First-principles data

Sr₂PbSnO₆ [#14] | GGA-PBEsol | static k value 19.6
K3GeSe3 [C2/m], -1.2% biaxial strain in the (010) plane | GGA-PBEsol | static k value 9.1
YSeO3F [P21/m] | GGA-PBEsol | static k value 8.3
Cs₂Ag₂HfSe₃S [#1] | GGA-PBEsol | static k value 9.0